Q: What does r²SCAN+rVV10 give for ThLa2 (I4/mmm)?
A: The magnetization M is 0.0 μB per atom.

Q: What does r2SCAN meta-GGA give for IrInO4 (P2_1/c)?
A: The magnetization M is 0.0 μB per atom.

Q: What does r²SCAN+rVV10 give for TaAg3Se4 (P-43m)?
A: The magnetization M is 0.0 μB per atom.

Q: What does r²SCAN+rVV10 give for Sn2Y4K2S11 (P4/ncc)?
A: The magnetization M is 0.0 μB per atom.

Q: What does rev-vdW-DF2 give for HgS (Pnma)?
A: The magnetization M is 0.0 μB per atom.

Task: estimate the r2SCAN meta-GGA result for Ti8P9 (C2/m).
Answer: magnetization M 0.0 μB per atom

Q: What does r²SCAN+rVV10 give for K2Co3Ga13 (Pmma)?
A: The magnetization M is 0.0 μB per atom.

Q: What does r2SCAN meta-GGA give for InAl3O6 (R3)?
A: The magnetization M is 0.0 μB per atom.

Q: What does HSE06+D3 give for W2NbS5Cl (Pm)?
A: The magnetization M is 0.0 μB per atom.

Q: What does r2SCAN meta-GGA give for cuprous phosphide (I-43d)?
A: The magnetization M is 0.0 μB per atom.

Q: What does r²SCAN+U give for WTeO6 (P21/c)?
A: The magnetization M is 0.0 μB per atom.

Q: What does r2SCAN meta-GGA give for Ba2Ag2Te3 (R-3m)?
A: The magnetization M is 0.0 μB per atom.